{"compound": "PdNi2I6", "space_group": "P-31m, No. 162", "method": "r2SCAN+rVV10", "ρ_calc [g/cc]": 6.13, "energy above the convex hull of competing phases [meV per atom]": 32, "cohesive energy Ec [eV/atom]": 2.84}
{"compound": "MgCr2O7 (magnesium dichromate)", "space_group": "Ama2, No. 40", "method": "PBE", "net magnetization [μ_B/atom]": 0.00}